| Compound | Symmetry | System | Functional | Remark | Result |
|---|---|---|---|---|---|
| LaCo2Zn5 | - | (010) slab, film thickness ~7 Å, plane indexed on the ordered lattice | DFT (PBEsol) | - | unit-cell edge length a 3.858 angstrom; b-axis lattice constant 8.927 angstrom; nearest-neighbor distance averaged over all atoms 2.451 angstrom; vertical height h between the lowest and highest atoms 6.085 angstrom |
| Pb5Sn3S4Se4 | Pmm2, #25 | As substituting for S (site 3 of 4), with 12.5% arsenic | r2SCAN meta-GGA | doubtful: the cell's symmetry or starting geometry may have kept it from a lower structure | unit-cell edge length a 6.011 angstrom; b-axis lattice constant 6.006 angstrom; c 12.16 angstrom; average nearest-neighbor distance at the 6-coordinate dopant site 2.957 angstrom; relative change in volume per atom -1.279 % |
| ZrSnSe4 | P2/c | - | HSE06+D3 | - | unit-cell edge length a 6.394 angstrom; b-axis lattice constant 7.671 angstrom; c 6.567 angstrom; density ρ 5.422 g cm⁻³; nearest-neighbor distance averaged over all atoms 2.648 angstrom; conventional unit-cell parameter β 90.86 degrees |
| HfZrSn | P4/nmm, #129 | Ga substituting for Sn, 1 in every 8 substituted | r2SCAN meta-GGA | - | unit-cell edge length a 4.135 angstrom; c 7.869 angstrom; average nearest-neighbor distance at the 9-coordinate dopant site 2.907 angstrom; relative change in volume per atom -1.145 % |
| Mo8Ga40Ge | R-3, #148 | - | r2SCAN meta-GGA | - | unit-cell edge length a 13.92 angstrom; c 15.22 angstrom |
| GeSi3C3Sn | P1, #1 | N substituting for C (site 6 of 6), 1 in every 12 substituted | r2SCAN meta-GGA | - | unit-cell edge length a 3.225 angstrom; b-axis lattice constant 6.112 angstrom; c 11.97 angstrom; relative change in volume per atom 1.080 % |
| Ba2TiO4 | P21/c | Rb substituting for Ba (6-fold site), 1 in 8 | DFT (PBEsol) | - | unit-cell edge length a 6.098 angstrom; b-axis lattice constant 7.670 angstrom; c 11.84 angstrom; average nearest-neighbor distance at the 6-coordinate dopant site 2.942 angstrom; relative change in volume per atom 1.157 % |
| lithium niobate-type MgTiO3 | - | Er substituting for Mg, 1 in every 8 substituted | DFT (PBEsol) | - | unit-cell edge length a 5.124 angstrom; c 13.67 angstrom; average nearest-neighbor distance at the 6-coordinate dopant site 2.260 angstrom; relative change in volume per atom 1.994 % |
| MgLu2Ge2 | P4/mbm | - | r2SCAN meta-GGA | - | unit-cell edge length a 7.108 angstrom; c 4.131 angstrom |
| ordered In1.5Ga0.5O3 | R-3, #148 | - | r2SCAN meta-GGA | - | unit-cell edge length a 8.940 angstrom; c 10.58 angstrom |
| PdNi7 | Fm-3m, #225 | - | r2SCAN meta-GGA | - | unit-cell edge length a 7.105 angstrom |
| NbMoSe4 | C2/m, #12 | - | r²SCAN+D3(BJ) | - | unit-cell edge length a 26.29 angstrom; b-axis lattice constant 3.385 angstrom; c 5.865 angstrom; density ρ 6.589 g cm⁻³; nearest-neighbor distance averaged over all atoms 2.545 angstrom; conventional unit-cell parameter β 102.8 degrees |